Simulation summary

LAK on r²SCAN geometries run on amorphous phase of InGaZnO4 (3 K/ps quench), O atom (neighbours Zn at 2.03 Å (which has 4 O), In at 2.12 Å (6 O), In at 2.26 Å (6 O), In at 2.42 Å (5 O); 3.22 Å from the defect) at interstitial H (charge -1; as H on metal; nearest metals In at 1.8 Å, Zn at 1.9 Å, Zn at 2.1 Å, Zn at 2.3 Å and In at 3.2 Å) (remark: such values missed their lab check; a learned potential made the glass; usually not the lowest form at this charge; includes a lasting rearrangement of the glass) finished: ¹⁷O quadrupole coupling C_Q (eQV_zz/h) = 2.84 MHz, quadrupole asymmetry parameter η = 0.30